DFT results

According to r²SCAN, CsMnCl3 (Pm-3m) (+1.5% (001) biaxial strain) has a net magnetic moment μ of 0.00 Bohr magnetons per atom.
At the r²SCAN level, Na2ZnSnSe4 (I-42m) (I-42m configuration, 33% heteroatomic pairs) shows a volume of 23.8 Å³ per atom.
At the HSE level, BeGePSb (Cc) shows a min. optical phonon freq. at Γ (imag. as negative) of 92.60 cm⁻¹.
At the MACE-MPA-0 (machine-learned potential) level, Y6CdIn5 (Cmmm) shows an E_f of -0.49 eV/atom.
At the HISS level, TlUF6 (R-3) shows a net magnetic moment μ of 0.12 Bohr magnetons per atom.
According to HSE, CsRbPtH4 (I-4m2) (+2% uniaxial strain along [100]) has a theoretical band gap of 3.54 eV.
According to GGA-PBEsol, Ca3Fe2O6 (R-3c) has a volume of 11.1 Å³ per atom.
According to HSEsol, ordered Si0.25Ge0.75 (P-4m2) has a theoretical smallest direct gap of 1.180 eV.